Task: estimate the r2SCAN+D3(BJ) result for a neutral Hg vacancy (VHg) in Hg$_2$SO$_4$ (P2/c) (28-atom cell).
Answer: calculated largest E$_g$ near the Fermi energy 2.026 eV and calculated E$_{LUMO}$ − E$_{HOMO}$ 2.026 eV